formula	space group	case	functional	remark	Voronoi spin population of the atom [electrons]
HfO2	No. 29	nearest-neighbor Zr(Hf)–Ti(Hf) pair, charge -1, spin 1/2, about C1 symmetry, nucleus: Ti with 7 O at 2.03 to 2.39 Å, part of the defect and with the most spin	DD-PBE0 on HSE06 geometries	the electron may be partly the host's own	0.905